Calculated properties

vdW-DF-C09 gives the (110) surface of Pd8Sn (space group I4/mmm) (11.7 Å film) a work function of 5.04 eV.

DFT-r2SCAN predicts that a (10-10)-oriented MgAu2AgAl2 surface (space group P-3m1) (7.8 Å film) (remark: doubtful) has a work function of 4.49 eV.

HISS predicts that a (001)-cut slab of ordered Ta0.8Nb0.2C (about 9 Å thick) has a work function of 3.39 eV.

DFT-HSE06 gives a (11-20)-oriented RuIr surface (space group P-6m2) (5.4 Å film) a work function of 4.74 eV.

DFT-HSE06 predicts that a (1 1 0)-oriented TiV2Mo surface (space group Fm-3m) (8.6 Å film) has a work function of 4.60 eV.

DFT-r2SCAN predicts that a (1 0 0)-oriented Pd7Cu5 surface (space group C2/m) (7.2 Å film) (remark: doubtful: the cells may differ in a second way, such as a distortion that only some of them made, so their differences needn't come from the stated change) has a work function of 4.97 eV.

r2SCAN+rVV10 predicts that a (0001)-oriented Sc3Rh2 surface (space group P-3m1) (5.5 Å film) has a work function of 2.85 eV.

DFT-r2SCAN gives a sheet of ScHfTe4 (space group P2/m) (1 layer) a work function of 5.76 eV.